Calculated properties

Compound & Space group & Case & Theory & Remark & Result \\
\hline
CsCrI$_3$ & Pbcn & I-site Cl (site 1 of 2), sublattice concentration 1/24 & HSE06 & - & calculated E$_{LUMO}$ − E$_{HOMO}$ 1.384 eV; M$_{tot}$ per cell 32 μB; largest atomic spin magnetic moment 3.815 μB \\
orthorhombic Cd$_2$SnO$_4$ & - & neutral Sn self-interstitial, supercell of 28 atoms & optB88-vdW & - & calculated E$_{LUMO}$ − E$_{HOMO}$ 0.115 eV \\
Al$_2$TeSe$_4$ & I4/m & neutral Al vacancy, supercell of 28 atoms & optB88-vdW & - & calculated E$_{LUMO}$ − E$_{HOMO}$ 0.000 eV \\
pyrochlore Ca$_2$Sb$_2$O$_7$ & - & Sb-site Ge, sublattice concentration 1/8 & r2SCAN & doubtful & calculated E$_{LUMO}$ − E$_{HOMO}$ 0.000 eV \\
Cs$_6$Tl$_3$Ti$_3$Br$_{16}$Cl$_2$ & I4mm & widely separated impurity pair & HSE06 & - & calculated E$_{LUMO}$ − E$_{HOMO}$ 2.663 eV; M$_{tot}$ per cell 3 μB; largest atomic spin magnetic moment 0.912 μB \\
ordered Hg$_{0.5}$Zn$_{0.5}$S$_{0.25}$Te$_{0.75}$ & Cm & - & BEEF-vdW & - & calculated E$_{LUMO}$ − E$_{HOMO}$ 0.030 eV \\
Ga$_5$N$_2$PAs$_2$ & Cm & neutral N vacancy (site 1 of 2), supercell of 30 atoms & PBEsol & - & calculated E$_{LUMO}$ − E$_{HOMO}$ 0.000 eV \\
PdSe2 & Pbca & Mn substituting for Pd, 1 in 8 & r2SCAN & - & calculated E$_{LUMO}$ − E$_{HOMO}$ 0.000 eV \\
CdHgZnSe$_3$ & P3m1 & Zn-site Ga (site 1 of 2), sublattice concentration 1/6 & LDA & - & calculated E$_{LUMO}$ − E$_{HOMO}$ 0.000 eV \\
tetragonal InTe & I4/mcm & - & revTPSS & - & calculated E$_{LUMO}$ − E$_{HOMO}$ 0.000 eV \\
Zr2TiGeO8 & I-4 & neutral Zr interstitial, 24-atom cell & HSE06 & - & calculated E$_{LUMO}$ − E$_{HOMO}$ 1.827 eV; M$_{tot}$ per cell 0.000 μB \\
AgHg2InS4 & Cm & Al substituting for Hg (site 1 of 2), 1 in 8 & PBEsol & - & calculated E$_{LUMO}$ − E$_{HOMO}$ 0.000 eV \\
Rb$_2$PdCl$_3$I & Amm2 & - & PBE0 & - & calculated E$_{LUMO}$ − E$_{HOMO}$ 3.032 eV \\
RbInBiH & R3m & neutral Bi vacancy, supercell of 32 atoms & PBEsol & doubtful: the moment doesn't fit the electron count, so bands are partly filled on this k-mesh & calculated E$_{LUMO}$ − E$_{HOMO}$ 0.000 eV \\
CsRbTe$_3$ & Cc & Te-site Sb (5-fold site), sublattice concentration 1/18 & PBEsol & - & calculated E$_{LUMO}$ − E$_{HOMO}$ 0.089 eV \\
Ge$_3$Bi$_{10}$Se$_2$Te$_{21}$ & P3 & widely separated impurity pair & rVV10 & - & calculated E$_{LUMO}$ − E$_{HOMO}$ 0.000 eV \\
chalcopyrite AgInTe$_2$ & - & - & LDA & - & calculated E$_{LUMO}$ − E$_{HOMO}$ 0.000 eV \\
ordered Ta$_{0.375}$Nb$_{0.625}$P & P1 & neutral Nb vacancy (site 1 of 3), supercell of 32 atoms & HSE06 & - & calculated E$_{LUMO}$ − E$_{HOMO}$ 0.000 eV \\
In$_6$AlP$_5$Sb$_2$ & R3m & - & HSE06 & - & calculated E$_{LUMO}$ − E$_{HOMO}$ 0.142 eV; calculated largest spacing between adjacent energy levels near the Fermi level 0.243 eV \\
ordered Sn$_{0.4}$Ge$_{0.6}$S$_{0.4}$Se$_{0.6}$ & Cm & Ge-site Li (site 1 of 3), sublattice concentration 1/9 & LDA & - & calculated E$_{LUMO}$ − E$_{HOMO}$ 0.000 eV \\
Sr4AuN2I & R-3m & neutral Sr vacancy (site 2 of 2), 32-atom cell & HSE06 & - & calculated E$_{LUMO}$ − E$_{HOMO}$ 0.147 eV; M$_{tot}$ per cell 2 μB; largest atomic spin magnetic moment 0.651 μB \\
Al$_7$N$_2$As$_5$ & Cm & Al-site Cd (site 4 of 4), sublattice concentration 1/14 & SCAN+rVV10 & - & calculated E$_{LUMO}$ − E$_{HOMO}$ 0.000 eV \\
CdSnAs$_2$ & P$\bar{4}$m2 & neutral As on the Sn site, supercell of 32 atoms & optB86b-vdW & - & calculated E$_{LUMO}$ − E$_{HOMO}$ 0.000 eV \\
Ba$_2$UNiO$_6$ & Fm$\bar{3}$m & O-site Cl, sublattice concentration 1/18 & HSE06 & - & calculated E$_{LUMO}$ − E$_{HOMO}$ 2.253 eV; M$_{tot}$ per cell 7 μB; largest atomic spin magnetic moment 1.705 μB \\